BEEF-vdW predicts that RuO4 [C2/c] (+1% biaxial strain in the (001) plane) has a strain energy per atom of 0.000 meV atom⁻¹ and an average of the two in-plane principal stresses (tension taken as positive) of 0.184 GPa.
GFN1-xTB (tight binding) predicts that Ga2AlAs3 [I-4m2] (+2.4% biaxial strain parallel to (001)) has a strain energy per atom of 6.163 meV atom⁻¹ and an average of the two in-plane principal stresses (tension taken as positive) of 1.684 GPa.
SevenNet-0+D3(BJ) (machine-learned potential) predicts that SO3 (sulfuric anhydride) [P21/c] (-1% [001] uniaxial strain) has a strain energy per atom of 0.092 meV atom⁻¹ and a σ_uniaxial (tensile > 0) of -0.233 GPa.
DFT (r2SCAN) predicts that LiSc2BiO6 [R3] (-1.5% biaxial strain parallel to (0001)) has a strain energy per atom of 4.602 meV atom⁻¹ and an average of the two in-plane principal stresses (tension taken as positive) of -4.213 GPa.
EAM (force field) predicts that TiMo7 [Cmmm] (-2% biaxial strain parallel to (100)) has a strain energy per atom of 16.96 meV atom⁻¹ and an average of the two in-plane principal stresses (tension taken as positive) of -8.648 GPa.
PET-MAD-S 1.6 (machine-learned potential) gives TaW4MoN6 [P-6m2] (+3% (11-20) biaxial strain, out-of-plane dimension fixed) a strain energy per atom of 24.64 meV atom⁻¹ and an average of the two in-plane principal stresses (tension taken as positive) of 13.27 GPa.
SevenNet-0 (machine-learned potential) predicts that Al4Zr2C5 [R-3m] (+0.5% uniaxial strain along [1-100]) has a strain energy per atom of 0.255 meV atom⁻¹ and a σ_uniaxial (tensile > 0) of 1.337 GPa.
DFT (PBEsol) gives Ba2SrTi3O9 [Cm] (+1.5% [001]/[100] shear strain) a strain energy per atom of 0.976 meV atom⁻¹ and a shear stress σ_s of 1.683 GPa.
SevenNet-0 (machine-learned potential) gives LiNbO3-type magnesium metatitanate [R3c] (+0.75% [1-100] uniaxial strain) a strain energy per atom of 0.343 meV atom⁻¹ and a σ_uniaxial (tensile > 0) of 1.379 GPa.
PET-OMat-S (machine-learned potential) predicts that Nb16CuPt [Cmmm] (+2.4% (010) biaxial strain, out-of-plane dimension fixed) has a strain energy per atom of 21.81 meV atom⁻¹ and an average of the two in-plane principal stresses (tension taken as positive) of 7.783 GPa.
BEEF-vdW gives TiPtS2Se2 [P-3m1] (-1.5% biaxial strain parallel to (11-20)) a strain energy per atom of 1.977 meV atom⁻¹ and an average of the two in-plane principal stresses (tension taken as positive) of -0.832 GPa.
DFT (r2SCAN) predicts that SrHg2Ga2 [P4/nmm] (+2% biaxial strain parallel to (110)) has a strain energy per atom of 5.555 meV atom⁻¹ and an average of the two in-plane principal stresses (tension taken as positive) of 1.812 GPa.
PET-OMat-S (machine-learned potential) gives FePt3 [I4/mmm] (+1.5% biaxial strain in the (001) plane, other dimensions held) a strain energy per atom of 9.037 meV atom⁻¹ and an average of the two in-plane principal stresses (tension taken as positive) of 6.397 GPa.
MACE-MPA-0 (machine-learned potential) predicts that V3SnO8 [P2] (+2.25% biaxial strain parallel to (100)) has a strain energy per atom of 8.139 meV atom⁻¹ and an average of the two in-plane principal stresses (tension taken as positive) of 5.331 GPa.
DFT (PBEsol) predicts that LaAgW2O8 (silver lanthanum tungstate) [I-4] (+1.5% uniaxial deformation along [110], cell otherwise fixed) has a strain energy per atom of 0.915 meV atom⁻¹ and a σ_uniaxial (tensile > 0) of 1.825 GPa.
EAM (force field) predicts that D0a TaNi3 (-1% [100] uniaxial strain) has a strain energy per atom of 0.856 meV atom⁻¹ and a σ_uniaxial (tensile > 0) of -2.260 GPa.
DFT (PBEsol) gives ordered Mo0.5W0.5O3 [P4mm] (-3% (001) biaxial strain, out-of-plane dimension fixed) a strain energy per atom of 41.61 meV atom⁻¹ and an average of the two in-plane principal stresses (tension taken as positive) of -16.05 GPa.
PET-OMAD-S (machine-learned potential) predicts that Pt7Cu [Fm-3m] (+1% [111] uniaxial strain) has a strain energy per atom of 1.064 meV atom⁻¹ and a σ_uniaxial (tensile > 0) of 2.309 GPa.
MACE-MPA-0 (machine-learned potential) predicts that CuGaO2 [Pna21] (-2.4% biaxial strain in the (010) plane) has a strain energy per atom of 3.760 meV atom⁻¹ and an average of the two in-plane principal stresses (tension taken as positive) of -1.977 GPa.
DFT (PBEsol) predicts that ordered Cs0.5K0.5TiO6I [C2] (+2.4% (001) biaxial strain, out-of-plane dimension fixed) has a strain energy per atom of 6.240 meV atom⁻¹ and an average of the two in-plane principal stresses (tension taken as positive) of 2.628 GPa.
rev-vdW-DF2 gives orthorhombic silicon diselenide (+3% (001) biaxial strain, out-of-plane dimension fixed) a strain energy per atom of 2.900 meV atom⁻¹ and an average of the two in-plane principal stresses (tension taken as positive) of 0.603 GPa.
DFT (PBEsol) predicts that Mo [Im-3m] (+2.4% uniaxial strain along [001], other dimensions held) (remark: doubtful) has a strain energy per atom of 13.02 meV atom⁻¹.
DFT (PBEsol) gives Sr2CaBi2 [Cmc21] (+3% biaxial strain in the (001) plane) a strain energy per atom of 8.333 meV atom⁻¹ and an average of the two in-plane principal stresses (tension taken as positive) of 1.277 GPa.
EAM (force field) gives CoPd5 [P-6m2] (+1.6% (0001) biaxial strain, out-of-plane dimension fixed) a strain energy per atom of 9.938 meV atom⁻¹ and an average of the two in-plane principal stresses (tension taken as positive) of 6.619 GPa.
DFT-LDA gives LaYScAlO6 [R3] (-1% [11-20] uniaxial strain) a strain energy per atom of 0.902 meV atom⁻¹ and a σ_uniaxial (tensile > 0) of -2.409 GPa.
SevenNet-0 (machine-learned potential) predicts that FeCo4Ni2 [R3m] (-0.5% biaxial strain parallel to (0001)) has a strain energy per atom of 0.652 meV atom⁻¹ and an average of the two in-plane principal stresses (tension taken as positive) of -2.043 GPa.
r2SCAN+D3(BJ)-ATM gives HP3-silicon disulfide (+2.4% [110]/[001] shear strain) a strain energy per atom of 1.572 meV atom⁻¹ and a shear stress σ_s of 0.966 GPa.
SOGGA predicts that Ni5CuGa4 [P4/mmm] (-1.6% biaxial strain parallel to (001)) (remark: doubtful) has a strain energy per atom of 1.353 meV atom⁻¹.
SevenNet-l3i5 (machine-learned potential) gives ZrPd2Cu [I4/mmm] (-3% biaxial strain parallel to (110)) a strain energy per atom of 20.13 meV atom⁻¹ and an average of the two in-plane principal stresses (tension taken as positive) of -6.382 GPa.
GFN1-xTB (tight binding) gives white tin (tin) (-1.2% [001] uniaxial strain) a strain energy per atom of 2.707 meV atom⁻¹ and a σ_uniaxial (tensile > 0) of -3.645 GPa.
hybrid DFT (HSE06) gives ordered CoGa0.8Al0.2 [P4/mmm] (-0.75% [110] uniaxial strain) a strain energy per atom of 0.591 meV atom⁻¹ and a σ_uniaxial (tensile > 0) of -2.222 GPa.
MACE-MPA-0 (machine-learned potential) predicts that Ti4Mn3Rh [P4/mmm] (-4.5% uniaxial strain along [110], other dimensions held) has a strain energy per atom of 24.64 meV atom⁻¹ and a σ_uniaxial (tensile > 0) of -13.56 GPa.